Task: estimate the DFT (r2SCAN) result for VIrGe (space group F-43m).
Answer: elastic constant C$_{11}$ 277 GPa, elastic constant C$_{12}$ 169 GPa and elastic constant C$_{44}$ 91.4 GPa

Task: estimate the r²SCAN+rVV10 result for C$_4$H$_4$O$_4$N$_2$ (space group P2$_1$/c).
Answer: electron effective mass along a direction 2° from the reciprocal axis c* 2.3 m_0, m$_e$* (2° from [100]) 2.5 m_0 and effective electron mass in the b direction 4.2 m_0

Task: estimate the DFT (r2SCAN) result for Au4 In1 La2 Zn3 (space group P$\bar{4}$m2).
Answer: plasma energy 4.32 eV, RMS Fermi velocity 4.69 ×10⁵ m/s, ρλ 13.3 ×10⁻¹⁶ Ω m², minimum unscreened plasma frequency 3.30 eV, plasma frequency along the direction where it is highest 4.75 eV and resistivity–mean free path product along the best axis 10.7 ×10⁻¹⁶ Ω m²

Q: What does DFT (r2SCAN) give for Dy1 Li3 Pm2 Se6 (space group C2/m) (remark: 4f levels left out)?
A: The calculated bandgap is 1.82 eV.

Q: What does DFT (r2SCAN) give for Zr4GaC2As (space group P-6m2)?
A: The color coordinate L* is 72, the CIELAB a* (+ red, − green) is 1, the colour coordinate b* is 1 and the chroma C* is 1.

Q: What does DFT (r2SCAN) give for Fe1 Ga3 Hf3 (space group C2/m)?
A: The heat of formation is -0.47 eV per atom.

Q: What does DFT (r2SCAN) give for H1 K3 O11 S3 (space group P2$_1$/c)?
A: The effective electron mass in the b direction is 0.54 m_0, the electron effective mass m$_e$* at 2° from c is 0.65 m_0 and the m$_e$* (2° from a*) is 0.68 m_0.

Task: estimate the r²SCAN+rVV10 result for Mo1 Pd1 Rb2 S4 (space group Fddd).
Answer: hole effective mass along a 1.3 m_0, c-axis hole effective mass 1.4 m_0 and m$_h$* along b 3.5 m_0

Task: estimate the DFT (r2SCAN) result for Ni4AlAs3 (space group P-6m2).
Answer: electric field gradient (EFG) V$_{zz}$ at aluminum nuclei 1.86 ×10²¹ V/m², quadrupole asymmetry parameter for aluminum 0.00, modulus of the aluminum nuclear quadrupole coupling e²Qq/h 6.61 MHz and highest Al NQR frequency 1.98 MHz

Q: What does r²SCAN+rVV10 give for Ba6Bi3As (space group P21/c)?
A: The V/N is 47.1 Å^3/atom.

Q: What does r²SCAN+rVV10 give for Bi1 Cu3 I1 O8 Se2 (space group Pmmn)?
A: The magnetic moment per atom is 0.20 μB/atom.

Task: estimate the DFT (r2SCAN) result for H6 Li1 Na1 Sr2 (space group Fm$\bar{3}$m).
Answer: electron density-of-states effective mass 0.88 m_0, conduction band effective density of states N$_c$ at room temperature 2.1e+19 cm^-3, gap to the next-higher conduction band 1.05 eV, hole mass 0.53 m_0, density of states effective mass of holes 1.1 m_0 and effective density of states for holes at room temperature 2.9e+19 cm^-3

Task: estimate the DFT (r2SCAN) result for CaMg3Pd (space group Cmmm).
Answer: nearest-neighbour Mg–Pd distance 2.69 Å and nearest-neighbour Ca–Pd distance 3.09 Å

Task: estimate the r²SCAN+rVV10 result for Cl8 Nb3 (space group P$\bar{3}$m1).
Answer: Pugh ratio (K/G) 1.73, longitudinal elastic wave velocity (v$_l$) 3.95 km s⁻¹, v$_t$ 2.26 km s⁻¹, Debye-averaged speed of sound 2.51 km s⁻¹, T$_{Debye}$ 267 K and minimum lattice thermal conductivity κ$_{min}$ 0.60 W/m-K

Q: What does DFT (r2SCAN) give for Co1 Mg2 (space group Fddd)?
A: The V/N is 17.1 Å^3/atom.

Task: estimate the DFT (r2SCAN) result for Al2 Np1 Pd5 (space group I4/mmm).
Answer: heat of formation -0.86 eV per atom

Q: What does r²SCAN shifted to the HSE06 gap give for Ac3 At1 O4 (space group P4/mmm)?
A: The static refractive index n(0) is 2.08, the high-frequency dielectric constant is 4.33, the optical constant n at 589 nm is 2.14, the zero-frequency electronic birefringence Δn(0) is 0.072, the Δn at 589 nm is 0.088 and the Abbe number (ν$_d$) is 24.

Task: estimate the DFT (r2SCAN) result for Be1 K1 P1 (space group C2/m).
Answer: mean atoms-in-molecules (AIM) charge on K 0.79 e, mean atoms-in-molecules (AIM) charge on Be 1.60 e and mean atoms-in-molecules (AIM) charge on P -2.39 e

Task: estimate the DFT (r2SCAN) result for Ag8 Al1 Mg2 (space group Immm).
Answer: real relative permittivity (n² − k²) at 633 nm -20 and imaginary part of the dielectric function at 633 nm 6.7

Q: What does DFT (r2SCAN) give for Hf4 N8 Sc3 (space group C2/m)?
A: The real relative permittivity (n² − k²) at 633 nm is 6.0 and the imaginary part of the dielectric function at 633 nm is 1.0.

Q: What does r²SCAN+rVV10 give for Mn1 Na2 Se2 (space group Ibam)?
A: The mean atoms-in-molecules (AIM) charge on Na is 0.85 e, the mean atoms-in-molecules (AIM) charge on Mn is 0.97 e and the mean atoms-in-molecules (AIM) charge on Se is -1.33 e.

Q: What does DFT (r2SCAN) give for Gd1 O4 V1 (space group P4/nbm)?
A: The θ$_{CW}$ is -3.9 K.

Q: What does DFT (r2SCAN) give for orthorhombic perovskite TbScO$_3$?
A: The elastic constant C$_{44}$ is 85.3 GPa, the elastic constant C$_{55}$ is 87.7 GPa and the elastic constant C$_{66}$ is 109 GPa.

Task: estimate the DFT (r2SCAN) result for Cu3 N1 (space group Pm$\bar{3}$m).
Answer: CBM effective mass 0.22 m_0